According to WC, HfMgLi2Se4 (space group P2/m) (remark: doubtful: it includes the strain energy of another functional's geometry) has an E_f of -1.31 eV atom⁻¹.

According to DFT-LDA, VHf3CN3 (space group Pmmm) (remark: doubtful: it includes the strain energy of another functional's geometry) has an E_f of -1.71 eV atom⁻¹.